DFT results

r2SCAN on HSE06 geometries gives substitutional Cr on the Si site (Cr_{Si}) in 4H-silicon carbide (4H polytype, charge -1, spin 3/2, on the quasi-cubic site of Si, about Cs symmetry, nucleus: C with 3 Si at 1.83 to 1.86 Å and 1 Cr at 2.00 Å, 2.0 Å from the atom with the most spin, mean of 2 alike) (remark: in a test radical the isotropic part was over 25% off the all-electron value) a carbon-13 contact hyperfine coupling of -12.1 MHz and an anisotropic ¹³C HFC A_aniso (A∥ = A_iso + 2A_aniso) of -1.10 MHz.